According to HSE06 on r²SCAN geometries, an O atom (bonded to 2 In, 1 Ga and 1 Zn; 2.68 Å from the defect) at interstitial H (charge -1; as H on metal; nearest metals In at 1.8 Å, Zn at 2.1 Å, In at 2.6 Å, Zn at 2.8 Å and In at 3.0 Å) in amorphous In-Ga-Zn oxide (In:Ga:Zn = 4:1:1) (remark: such values missed their lab check; a learned potential made the glass; usually not the lowest form at this charge) has an oxygen-17 quadrupolar coupling C_Q of 2.96 MHz.
According to r²SCAN-D4//ωB97X-D3(BJ), the bimolecular gas-phase abstraction step H + WO2Cl2 → WO2Cl + HCl (remark: the same calculation in ωB97M-V missed its lab check on transition metals' reaction enthalpies; strong spin-orbit coupling is left out) has a H(products) − H(reactants) at 298 K of 27.6 kJ/mol.
At the r²SCAN+rVV10 level, tetragonal-phase (P4mm) PbTiO3(001) with SrO-terminated SrRuO3(001) top and bottom contacts shorted together (abrupt interfaces, cubic perovskite SrRuO3 strained to match a single-domain, TiO2-terminated film of 17 cation planes, biaxial film strain -2%) (remark: not checked against measurements) shows a mid-film ε_⊥ (vs. bulk clamped to the film's in-plane lattice) of -5.3 % and a mean out-of-plane polar shift between the cation and anion sublattices in the bulk of 0.54 Å.
At the r²SCAN+rVV10 level, one He atom on free-standing graphene with a divacancy (remark: r2SCAN+rVV10 missed its lab check on the few such cases measured) shows a potential energy at the permeation saddle point relative to infinite gas–sheet separation of 3.00 eV, a physisorption energy (negative if bound) of -0.016 eV and an E_a for membrane permeation (from the physisorbed state) of 3.02 eV.
According to r²SCAN+rVV10//rev-vdW-DF2, solid In(CH2tBu)2(acac) (CH2tBu has SMILES CC(C)(C)[CH2-]) (molecular crystal, space group P-1, Z = 2 in the primitive cell) (remark: the same calculation in rev-vdW-DF2 missed its lab check on differences between like compounds) has a sublimation energy at 0 K without ZPE of 129.8 kJ/mol and an enthalpy of sublimation at 298 K of 124.9 kJ/mol.
At the r²SCAN+rVV10 level, a free-standing (001) film of 6 cation layers cut from monoclinic (P21/c) Hf0.5Zr0.5O2 (Hf and Zr in alternate planes, bare) (remark: not checked against measurements) shows an interplanar spacing of cation planes 1 and 2, indexed from the surface with the higher vacuum energy level of 2.644 Å, an interplanar spacing of cation planes 2 and 3, indexed from the surface with the higher vacuum energy level of 2.633 Å, an interplanar spacing of cation planes 3 and 4, indexed from the surface with the higher vacuum energy level of 2.628 Å, an interplanar spacing of cation planes 4 and 5, indexed from the surface with the higher vacuum energy level of 2.634 Å and an interplanar spacing of cation planes 5 and 6, indexed from the surface with the higher vacuum energy level of 2.642 Å.
At the rev-vdW-DF2 level, the reaction CNH* → CN* + H* on Si-terminated tetragonal WSi2(112) (remark: not checked against measurements; the surface itself rearranges) shows a ΔE_r (each adsorbed species calculated separately) of -0.20 eV.
According to r²SCAN+rVV10, the band of the O-H stretch of OH bonded to Hf (one mode per cell) at the reacting site before the step OH* + aniline → NHPh* + H2O on OH-covered monoclinic HfO2(-111) (2.3 terminal OH nm⁻², 2.3 bridging OH nm⁻²) (simulation cell of 1.3 nm²) has a d_avg of the bonds involved in the stretching mode of 0.961 Å and a longitudinal interatomic force constant (Cartesian IFC) of the bond of 49.7 eV/Å².
At the HSE06 on r²SCAN geometries level, a Zn atom (neighbours O at 1.95, 1.97, 2.02 and 2.03 Å; H at 1.68 Å; nearest metal Zn at 2.84 Å; 1.68 Å from the defect) at interstitial H (charge 0; as H on metal; nearest metals Zn at 1.7 Å, In at 2.4 Å, Zn at 2.8 Å, In at 2.9 Å and Zn at 3.1 Å) in amorphous indium zinc oxide with an atomic In:Zn ratio of 1:2 (remark: a learned potential made the glass; the structure isn't a minimum in HSE06; the isotropic part lacks core polarization; this form is never the stable one in HSE06) shows an A_iso(⁶⁷Zn) of -68.1 MHz, a smallest-magnitude principal value of the ⁶⁷Zn hyperfine tensor of -44.5 MHz, a principal ⁶⁷Zn hyperfine coupling constant of intermediate magnitude of -71.6 MHz and a principal ⁶⁷Zn HFCC (largest in magnitude) of -88.3 MHz.
According to r²SCAN+rVV10, planar-constrained hexagonal h-AlN with 8.33% of the cations replaced by Lu (epitaxially strained to the (0001) plane of the wurtzite phase at 0% biaxial strain, single Al44Lu4N48 SQS) (remark: not checked against measurements) has an a of 3.156 Å and a c lattice parameter of 4.475 Å.
At the harmonic transition-state theory on RPBE//rev-vdW-DF2 level, Al(C2H5)3* + RuF5* → Al(C2H5)3F* + RuF4* on RuAl(100) (Al termination) (remark: only an estimate, as no saddle converged; further bonds break past the saddle) shows a base-10 logarithm of the per-site reverse rate constant in s⁻¹ at 300 °C and unit coverages of -9.6.
At the HSE06 on r²SCAN geometries level, an O atom (neighbours Zn at 1.93 Å (which has 3 O), Zn at 1.96 Å (4 O), In at 2.08 Å (6 O), Zn at 2.25 Å (5 O); 3.24 Å from the defect) at an O vacancy (charge +1; the missing O was bonded to 4 Zn; nearest metals Zn at 1.9 Å, Zn at 1.9 Å, Zn at 2.7 Å, Zn at 2.7 Å and Zn at 3.4 Å) in amorphous In-Ga-Zn oxide (In:Ga:Zn = 1:1:4) (remark: a learned potential made the glass; it may ionize in a larger cell; this form is never the stable one in HSE06) shows a s contribution to the local spin moment in the PAW sphere of 0.004 electrons and a p-orbital spin population in the atom's PAW sphere of 0.029 electrons.
At the GGA-PBEsol level, an individual gold atom on a bare (0001)-oriented alpha-Al2O3 substrate (remark: the same calculation in r2SCAN+rVV10 missed its lab check on barriers) shows an adatom migration barrier for hopping in the most favorable direction of 0.253 eV.
At the DFT-LDA level, the Ruddlesden–Popper (RP) compound Ba2HfO4 (biaxially strained (001) film, ε = -2%, space group I4/mmm) (remark: not checked against measurements) shows a total-energy difference (strained minus stress-free cell) of 86.4 meV per formula unit and a mean biaxial stress (negative if compressive) of -6.5 GPa.
At the ωB97X-D3(BJ) level, gaseous InCl2(StBu) (name: (tert-butanethiolato)dichloroindium) shows an In–Cl distance (center to ligand) of 2.303 Å, an In–S interatomic distance of 2.324 Å, a Cl-In-Cl bond angle of 113 deg, a minimum Cl-In-S angle of 120 deg and a largest Cl–In–S bond angle of 127 deg.
At the PBEsol ΔSCF on r²SCAN+rVV10 geometries level, a Cl atom (bonded to Si and Co of the surface) of reacted Si2Cl6 (split into Cl5Si2 (on Co) and Cl (on Co and Si)) on pristine CoSi2(111) terminated by a complete Si–Co–Si triple layer (θ = 0.91 nm⁻²) (remark: not checked against measurements; other products may be lower) shows a Cl 2p3/2 core-electron binding energy shift (ΔCEBE) relative to Cl bound to Si in an isolated Si2Cl6 molecule once the adsorbate-free substrate's work function is added of -2.39 eV.